Computed values

compound, case, method, remark, result
pristine (-111) facet of m-ZrO2, "F atom (in F3S; bonded to S) of reacted SF4 (split into F3S (on O and Zr) and F (on Zr)), coverage 0.75 per nm²", r2SCAN ΔSCF on r2SCAN+rVV10 geometries, "its lab check passed, but had no case like this; other products may be lower", "F 1s core ionization energy (relative to the vacuum level of the surface with no adsorbate, calibrated using one experimental peak) 692.70 eV"
HfO2 on Ge(001), added F atom (bonded to 1 Ge at 1.72 Å; 0.9 Å into the amorphous HfO2 from the interface) at a Ge dangling bond (backed by two Ge and one O) with added F (charge 0; 0.2 Å into the amorphous HfO2 from the interface) in a stack, r2SCAN ΔSCF on HSE06 geometries, atoms' shifts narrowly missed their lab check; one small model of the interface, Ge-VBM-referenced F 1s binding energy Eb with single-line calibration to experiment 684.43 eV
all-amorphous HfO2-on-InGa3Zn2O8 stack, added F atom (bonded to 1 Zn at 2.16 Å and 2 Hf at 2.25 to 2.50 Å; at the interface) at an O vacancy with added 2 F (charge 0; 0.2 Å into the amorphous HfO2 from the interface) in a stack, PBEsol ΔSCF on HSE06 geometries, atoms' shifts narrowly missed their lab check; one small model of the interface; includes a wider rearrangement of the stack; a lower structure may be missing, "core-level F 1s binding energy (on a scale that puts the mean O 1s line of the amorphous HfO2 at 531 eV, calibrated to one measured line of each element) 685.08 eV"
fluorinated monoclinic HfO2(001) surface with 7.6 bridging F atoms per nm², "F atom (bonded to C, and to Hf of the surface) of intact adsorbed hexafluoroacetylacetone (enol), coverage 0.95 per nm²", HSE06 ΔSCF on r2SCAN+rVV10 geometries, "its lab check passed, but had no case like this; one of several forms of this termination; the surface is metastable, as it has a lower form; at best metastable, as a reacted form is lower", "F 1s core ionization energy (relative to the vacuum level of the surface with no adsorbate, calibrated using one experimental peak) 694.10 eV"
"fluorinated ZnO(10-10) surface of wurtzite, 11.9 F per nm²", "surface F atom (bonded to Zn, and to Ti of the adsorbate; level with the adsorbate-free surface's top heavy atom) beside reacted TiCl4 (split into Cl3Ti (on F, O and Zn) and Cl (on Zn)), coverage 0.75 per nm²", PBEsol ΔSCF on r2SCAN+rVV10 geometries, "its lab check passed, but had no case like this; the surface is metastable, as it has a lower form; other products may be lower", "F 1s core ionization energy (relative to the vacuum level of the surface with no adsorbate, calibrated using one experimental peak) 691.89 eV"
all-amorphous HfO2-on-Al2O3 stack, added F atom (bonded to 1 Al at 1.91 Å and 1 Hf at 2.12 Å with an angle of 139°; 0.1 Å into the amorphous Al2O3 from the interface) at an O vacancy with added F (charge +1; 0.1 Å into the amorphous Al2O3 from the interface) in a stack, r2SCAN ΔSCF on HSE06 geometries, atoms' shifts narrowly missed their lab check; one small model of the interface; includes a wider rearrangement of the stack; atoms move off their sites, "core-level F 1s binding energy (on a scale that puts the mean O 1s line of the amorphous Al2O3 at 531 eV, calibrated to one measured line of each element) 685.23 eV"
"bixbyite-phase In2O3(111) after hydroxylation, with 3.4 OH/nm² in bridging positions", "F atom (in C5HF6O2; bonded to C; one of 6 alike) of reacted hexafluoroacetylacetone (enol) (split into C5HF6O2 (on In) and H (on O)), coverage 0.56 per nm²", r2SCAN ΔSCF on r2SCAN+rVV10 geometries, "its lab check passed, but had no case like this; other products may be lower", "F 1s core ionization energy (relative to the vacuum level of the surface with no adsorbate, calibrated using one experimental peak) 692.55 eV"
bare (110)-oriented tantalum surface, "F atom (in C4F2; bonded to C; F-C 1.38 Å) of reacted hexafluorobutadiene (split into 4 × F (on Ta) and C4F2 (on Ta)), coverage 0.81 per nm²", RPBE ΔSCF on r2SCAN+rVV10 geometries, "its lab check passed, but had no case like this; other products may be lower", BE(F 1s) relative to the Fermi edge with single-line experimental calibration 685.26 eV